First-principles data

Formula & Method & Remark & Result & measured \\
\hline
AlSb(110)/cubic CuI(110) interface & r2SCAN+rVV10 & not checked against measurements & VBO (AlSb − CuI) 0.21 eV; CBO (AlSb − CuI) -0.07 eV & - \\
SrTiO$_3$(100)/SrZnF$_4$(001) interface & r2SCAN+rVV10 with HSE06 band edges & - & VBO (SrTiO$_3$ − SrZnF$_4$) 2.59 eV; CBO (SrTiO$_3$ − SrZnF$_4$) -1.73 eV & - \\
C2/c Bi2Se3O10(100) on P21/c ZnAs2(100) & r2SCAN+rVV10 with HSE06 band edges & - & VBO (Bi$_2$Se$_3$O$_{10}$ − ZnAs$_2$) -4.46 eV & - \\
BaO$_2$H$_2$(001)/SrAgP(0001) interface & r2SCAN+rVV10 with HSE06 band edges & - & VBO (BaO$_2$H$_2$ − SrAgP) -4.84 eV; CBO (BaO$_2$H$_2$ − SrAgP) 0.70 eV & - \\
CsBr(110)/AlInN$_2$(100) [wurtzite (11-20)] interface & r2SCAN+rVV10 with HSE06 band edges & - & VBO (CsBr − AlInN$_2$) -1.14 eV; CBO (CsBr − AlInN$_2$) 1.91 eV & - \\
WO$_3$(001)/NaN$_3$(01-12) interface & r2SCAN+rVV10 with HSE06 band edges & - & VBO (WO$_3$ − NaN$_3$) -0.90 eV; CBO (WO$_3$ − NaN$_3$) -4.47 eV & - \\
trigonal Si$_3$N$_4$(10-10)/Si(110) interface & r2SCAN+rVV10 with HSE06 band edges & - & VBO (Si$_3$N$_4$ − Si) -2.17 eV; CBO (Si$_3$N$_4$ − Si) 2.86 eV & the interface of Si with Si3N4 (amorphous): valence band offset 1.78 eV (in size, film, (001) face, face is that of the Si substrate), conduction band offset 2.1 eV (Si3N4's edge is the higher, film, approximate) \\
SrBiO$_3$(10-1)/tetragonal GeO$_2$(110) interface & r2SCAN+rVV10 with HSE06 band edges & - & VBO (SrBiO$_3$ − GeO$_2$) 2.02 eV; CBO (SrBiO$_3$ − GeO$_2$) -0.64 eV & - \\